surface-fluorinated (-111)-oriented monoclinic HfO2 (fluorine areal density 18.3 nm⁻²), C atom (bonded to 3 F and C) of intact adsorbed CF3COOH, coverage 0.76 per nm² by PBEsol ΔSCF on r2SCAN+rVV10 geometries (remark: not checked against measurements; the surface is metastable, as it has a lower form; a bond of the surface opens) → BE(C 1s) − BE(C 1s, C bonded to 3 F and C in CF3COOH gas) -0.16 eV